Simulation summary

At the HSE06+D3(BJ) level, InAlSe<sub>2</sub>Te (Cm, no. 8) (under biaxial strain of +1.6% in the (001) plane) shows an energy relative to the unstrained cell of 4.831 meV/atom and a mean in-plane stress, positive in tension of 1.951 GPa.
At the PBEsol level, Ru<sub>4</sub>NiPt<sub>3</sub>P<sub>4</sub> (P-43m, no. 215) shows a bulk modulus of 256 GPa.
At the WC level, zinc-blende MgSe (F-43m, no. 216) (under biaxial strain of +2.4% in the (001) plane) shows a volume of 27.0 Å³ per atom.
At the PET-OMat-S (machine-learned potential) level, InAl5P6 (P3m1) shows a bulk modulus of 77 GPa.
In experiments on unstrained Al2CO (wurtzite type, P63mc), the density is 3.09 g/cm³ (X-ray density, x-ray diffraction). According to r2SCAN, Al<sub>2</sub>CO (I-42d, no. 122) (-1% axial strain in the [100] direction) has a lattice constant c of 9.189 Å, a density of 3.061 g/cm³, a mean distance to the nearest neighbour of 1.920 Å, a shortest distance from Al to its first shell of neighbours of 1.907 Å, a longest distance from Al to its first shell of neighbours of 1.964 Å and a mean transverse strain of 0.396 %.
At the vdW-DF-cx level, Al<sub>2</sub>AsSb (R3m, no. 160) (remark: doubtful: it includes the strain energy of another functional's geometry) shows an energy of formation of -0.28 eV per atom.
According to MACE-MPA-0 (machine-learned potential), BaPtTlSn<sub>2</sub> (Imm2, no. 44) has an energy of formation of -0.56 eV per atom.
According to PBEsol, SrTiSb (I4/mmm, no. 139) (constrained to the SrScSb lattice) (remark: without LO-TO splitting) has a top optical phonon of 192 cm⁻¹.